- gaseous IrF3: PBE0-D3(BJ) shortest Ir-F distance (centre to ligand) 1.830 Å, longest Ir-F distance (centre to ligand) 1.843 Å, intrinsic atomic orbital charge on the central Ir 1.41 e, Bader charge on the central Ir 1.62 e